DFT results

Formula & Space group & Case & Functional & Ground-state q_Bader(O) [e] & Bader charge difference Δq of O (defective minus pristine crystal) [e] \\
\hline
monoclinic HfO2 & P21/c & vacancy of Hf next to interstitial Li, charge -1, atom: O with 1 O at 1.49 Å, 1 Li at 2.09 Å and 1 Hf at 2.15 Å, 2.1 Å from the defect & r²SCAN & -0.71 & 0.58 \\